Computed values

HSE06@PBE run on bismuth oxyselenide [I4/mmm, no. 139], +1.6% equibiaxial strain in (001) finished: calculated smallest direct gap = 2.025 eV